Simulation summary

bare MgO(100), surface Mg atom (bonded to H and 5 O; level with the adsorbate-free surface's top heavy atom) beside intact adsorbed SiH2(NEt2)2, coverage 0.57 per nm²
functional: HSE06 ΔSCF on r2SCAN+rVV10 geometries
remark: its lab check passed, but had no case like this; its calibration, in a metal, may not carry over
Mg 2p3/2 binding energy (referenced to the vacuum level of the adsorbate-free surface, calibrated to one measured line): 53.73 eV